Simulation summary

compound, symmetry, case, theory, remark, result
Mo, Im-3m, "antimony as a solute on the (110) face, unreconstructed vicinal (5 4 -1) surface, steps along [1-11], terrace width 11.5 Å, one Sb per 8.1 Å of step length, relative to Sb substituting for a surface-layer Mo atom at the terrace center", r2SCAN+rVV10 on rescaled PBEsol geometries, not checked against measurements; the guest largely left this site as it relaxed, site energy for substitution of a top-layer Mo atom at the foot of the step 1.49 eV
Rh, Fm-3m, "indium as a solute on the (111) face, referenced to indium replacing a surface-layer rhodium atom in the middle of the terrace, one solute per 8.0 Å of step, on unreconstructed vicinal (332) with terraces of width 12.3 Å and close-packed B steps exposing triangular microfacets", RPBE on rescaled PBEsol geometries, not checked against measurements, "E_site (solute replacing Rh at the step edge) -0.29 eV; site energy for substitution of a top-layer Rh atom at the foot of the step 0.83 eV; site energy E_site as an adatom attached to the step edge (bulk reference for the extra host Rh atom) -0.06 eV; energy of the terrace adatom site, with the extra Rh atom at its bulk chemical potential 0.47 eV"